Computed values

Cu2GeF6 (space group P42/mnm)
functional: r2SCAN
magnetic moment: 0.00 μ_B/atom

monoclinic V9Mn2 (space group C2/m, no. 12)
functional: r2SCAN
magnetic moment: 0.00 μ_B/atom

Zr5Mn7 (space group P-1)
functional: r2SCAN
magnetic moment: 0.00 μ_B/atom

tetragonal Cr2Al (space group I4/mmm, no. 139)
functional: r2SCAN
magnetic moment: 0.00 μ_B/atom

orthorhombic Ba2GaTiSe5 (space group Cmc2_1, no. 36)
functional: r2SCAN+rVV10
magnetic moment: 0.00 μ_B/atom

monoclinic YbIrF7 (space group P2_1, no. 4)
functional: r2SCAN
magnetic moment: 0.22 μ_B/atom

Li3CeU2S6 (space group C2/m)
functional: r2SCAN
magnetic moment: 0.58 μ_B/atom

rhombohedral CaFeSn(PO4)3 (space group R3c, no. 161)
functional: r2SCAN+U
magnetic moment: 0.00 μ_B/atom

RaFeO3 (space group R3m)
functional: r2SCAN+U
magnetic moment: 0.00 μ_B/atom

tetragonal Nb3VMn4 (space group P4/mmm, no. 123)
functional: r2SCAN
magnetic moment: 0.27 μ_B/atom

monoclinic La4Ag2N (space group P2_1/m, no. 11)
functional: r2SCAN
magnetic moment: 0.14 μ_B/atom

La5Ga3 (space group I4/mcm)
functional: r2SCAN
magnetic moment: 0.20 μ_B/atom

tetragonal Rb4NpO5 (space group I4, no. 79)
functional: r2SCAN+U
magnetic moment: 0.00 μ_B/atom

cubic MnCoPdGa (space group F-43m, no. 216)
functional: r2SCAN
magnetic moment: 1.29 μ_B/atom

tetragonal UP2S6 (space group P4_2/m, no. 84)
functional: r2SCAN+rVV10
magnetic moment: 0.22 μ_B/atom

tetragonal Fe2TiGe (space group P4/mmm, no. 123)
functional: r2SCAN
magnetic moment: 1.08 μ_B/atom

Na2ScPaTe4 (space group P2/m)
functional: r2SCAN+rVV10
magnetic moment: 0.00 μ_B/atom

orthorhombic Sc5Sn2Sb2 (space group Cmce, no. 64)
functional: r2SCAN
magnetic moment: 0.13 μ_B/atom

trigonal ZrMnSb2 (space group P-3m1, no. 164)
functional: r2SCAN
magnetic moment: 1.05 μ_B/atom

monoclinic YbIn2O(BO3)2 (space group C2, no. 5)
functional: r2SCAN
magnetic moment: 0.03 μ_B/atom

Hf5TiZn4 (space group P4/mmm)
functional: r2SCAN
magnetic moment: 0.00 μ_B/atom

orthorhombic YMnSe3 (space group Pnma, no. 62)
functional: r2SCAN
magnetic moment: 0.80 μ_B/atom

tetragonal MnSn2Cl6 (space group P4_2/mnm, no. 136)
functional: r2SCAN+U+rVV10
magnetic moment: 0.00 μ_B/atom

rhombohedral Na3In3IrO8 (space group R-3m, no. 166)
functional: r2SCAN
magnetic moment: 0.07 μ_B/atom

monoclinic Cu3Al14Se24 (space group Cm, no. 8)
functional: r2SCAN
magnetic moment: 0.00 μ_B/atom

cubic Na6CoF8 (space group Fm-3m, no. 225)
functional: r2SCAN+U
magnetic moment: 0.20 μ_B/atom

rhombohedral Ca2Fe2Ni15 (space group R-3m, no. 166)
functional: r2SCAN
magnetic moment: 0.78 μ_B/atom

monoclinic MgPuF5 (space group C2/c, no. 15)
functional: r2SCAN
magnetic moment: 0.00 μ_B/atom

monoclinic C8H4Cl2CuN2S4 (space group C2/m, no. 12)
functional: r2SCAN+rVV10
magnetic moment: 0.05 μ_B/atom

Mn2Co (space group Pnma)
functional: r2SCAN
magnetic moment: 0.00 μ_B/atom

tetragonal Ti3Ir2Pd (space group P4/mmm, no. 123)
functional: r2SCAN
magnetic moment: 0.23 μ_B/atom

orthorhombic UCoB4 (space group Pbam, no. 55)
functional: r2SCAN
magnetic moment: 0.00 μ_B/atom